| crystal | symmetry | functional | formation enthalpy [eV per atom] |
|---|---|---|---|
| tetragonal Ag₄Ga | I4/m, #87 | r2SCAN | 0.01 |
| monoclinic NaLiTlCl₃ | P2₁/m, #11 | r²SCAN+rVV10 | -1.78 |
| trigonal PdPtBi₂ | P3̄m1, #164 | r2SCAN | -0.29 |
| cubic TlCu₃Co₄O₁₂ | Im3̄, #204 | r²SCAN+U | -0.94 |
| trigonal Ca₂Zn₆Ga | P3̄m1, #164 | r2SCAN | -0.28 |
| Ni2Cu13 | P-1 | r2SCAN | 0.01 |
| orthorhombic LaCuAl | Pnma, #62 | r2SCAN | -0.39 |
| cubic Ta₃W₅ | Im3̄m, #229 | r2SCAN | -0.10 |
| orthorhombic YbAu₃ | Pmmn, #59 | r2SCAN | -0.68 |
| Y2H2Br3Cl | P3m1 | r²SCAN+rVV10 | -1.84 |
| orthorhombic thulium tritelluride (TmTe₃) | Cmcm, #63 | r²SCAN+rVV10 | -1.02 |
| tetragonal MgAg₅Zn₂ | I4/mmm, #139 | r2SCAN | -0.05 |
| hexagonal HfAu₆Zn₆ | P6/mmm, #191 | r2SCAN | -0.28 |
| rhombohedral Ba₂SrCo₂O₆ | R3̄m, #166 | r²SCAN+U | -2.16 |
| hexagonal MnFeAs | P6̄2m, #189 | r2SCAN | -0.21 |
| Ca6AgZn5 | Cmmm | r2SCAN | -0.23 |
| tetragonal LiTlF₄ | I4₁/a, #88 | r2SCAN | -2.43 |
| monoclinic K₃PmTb₂Te₆ | C2/m, #12 | r²SCAN+rVV10 | -1.67 |
| monoclinic CuZnP₄O₁₂ | C2/c, #15 | r2SCAN | -2.09 |
| hexagonal Y₃Pd₂Ga₃Ge | P6̄2m, #189 | r2SCAN | -0.82 |
| monoclinic Sc₆GeAs₃S₂ | C2/m, #12 | r2SCAN | -1.67 |
| tetragonal Sr₂MgGa₄Sn₃ | P4̄m2, #115 | r2SCAN | -0.34 |
| Rb2AgICl4 | C2/c | r²SCAN+rVV10 | -1.30 |
| monoclinic Y₄AsTeSe₂ | P2/m, #10 | r²SCAN+rVV10 | -1.89 |